DFT results

FeNi (space group C2/m) by r2SCAN → occupation n_3d per Fe atom 6.7, occupied Fe 3d band center relative to the Fermi level -3.06 eV, occupation n_3d per Ni atom 8.8, occupied Ni 3d band center relative to the Fermi level -2.39 eV
AlTiW2O8 (space group P-1) by r2SCAN+U → band gap pressure coefficient -14.6 meV/GPa, calculated hydrostatic deformation potential of the gap (dE_g/dlnV) 3.37 eV, calculated dE_g^dir/d ln V 2.18 eV, d ln M/d ln V 0.47, hydrostatic bulk modulus 231 GPa